Within r²SCAN+rVV10, a free-standing (010) slab of monoclinic (P21/c) HfO2 with 6 cation layers (lateral cell dimensions optimized, as-cut areas used, no adsorbates) (remark: not checked against measurements) is found to have a separation of cation layers 1 and 2 (layer 1 outermost, mean of the two faces) of 2.406 Å, a separation of cation layers 2 and 3 (layer 1 outermost, mean of the two faces) of 2.662 Å and a separation of cation layers 3 and 4 (layer 1 outermost, mean of the two faces) of 2.593 Å.
Within r²SCAN+rVV10, a Pca2_1 ZrO2 (101) slab in vacuum (8 cation layers) (polar c axis, F⁻ adsorption on the positive face and F-for-O substitution on the negative face, 2 of each per 37 Å² surface cell) (remark: not checked against measurements) is found to have a cation layer 1–2 spacing (numbering from the +P face) of 1.672 Å, a cation layer 2–3 spacing (numbering from the +P face) of 1.913 Å, a cation layer 3–4 spacing (numbering from the +P face) of 1.718 Å, a cation layer 4–5 spacing (numbering from the +P face) of 1.867 Å, a cation layer 5–6 spacing (numbering from the +P face) of 1.706 Å and a cation layer 6–7 spacing (numbering from the +P face) of 1.912 Å.
Within r²SCAN+rVV10, a free-standing (110) slab of monoclinic (P21/c) Hf0.5Zr0.5O2 with 10 cation layers (alternating Hf and Zr planes, bare surfaces) (remark: not checked against measurements) is found to have a distance between cation planes 1 and 2, counting from the side with the higher vacuum potential of 1.262 Å, a distance between cation planes 2 and 3, counting from the side with the higher vacuum potential of 2.261 Å, a distance between cation planes 3 and 4, counting from the side with the higher vacuum potential of 1.442 Å, a distance between cation planes 4 and 5, counting from the side with the higher vacuum potential of 2.148 Å, a distance between cation planes 5 and 6, counting from the side with the higher vacuum potential of 1.482 Å and a distance between cation planes 6 and 7, counting from the side with the higher vacuum potential of 2.148 Å.